Crystal  Space group  Case  Theory  Remark  Result
In2Sn5  C2/m  -  DFT (PBE)  -  mean density of states in a window of roughly ±0.2 eV centred on E_F 0.516 states/eV per atom
In2CN  R-3m, No. 166  -  DFT (PBEsol)  -  density ρ 8.119 g/cc; average nearest-neighbor distance 2.349 Å; lattice parameter a 3.306 Å; c-axis lattice parameter 33.15 Å; average nearest-neighbor distance at the 6-coordinate In site 2.356 Å
MoCrC2Se2  P2/m, No. 10  -  DFT (PBE)  -  mean atomic volume 15.1 Å³/atom
scandium orthotantalate (ScTaO4)  Pnc2, No. 30  -1.6% [001] uniaxial strain  DFT (PBEsol)  without LO-TO splitting  highest optical phonon frequency at Γ 845 1/cm
vanadium(III) oxyfluoride (VOF)  R-3m, No. 166  -  DFT (PBEsol)  doubtful: it includes the strain energy of another functional's geometry  energy relative to the R-3 phase 0.28 meV/atom
HfMn3Fe3SiGe5  P2, No. 3  -  MACE-MPA-0 (machine-learned potential)  -  mean atomic volume 13.8 Å³/atom
rock-salt calcium monoselenide  -  -  revPBE+D3(BJ)  -  mean atomic volume 25.2 Å³/atom
BiMn2SbO6  R3, No. 146  +0.75% biaxial strain parallel to (0001)  PBE+U  -  magnetic moment 0.80 μB/atom